First-principles data

r2SCAN gives SrP3 (C2/m) (temperature: 600) a lattice thermal conductivity in its best direction at 600 K by the Boltzmann equation in r2SCAN of 1.66 W/(m K), a mean lattice thermal conductivity with one isotope of each element at 600 K by the Boltzmann equation in r2SCAN of 1.42 W/(m K), a share of the heat-carrying phonons' scattering that is by four-phonon collisions at 600 K by the Boltzmann equation in r2SCAN of 15.0 %, a free path beyond which half of the heat is carried at 600 K by the Boltzmann equation in r2SCAN of 16.6 nm, a lattice thermal conductivity along a at 600 K by the Boltzmann equation in r2SCAN of 1.24 W/(m K) and a lattice thermal conductivity along b at 600 K by the Boltzmann equation in r2SCAN of 1.43 W/(m K).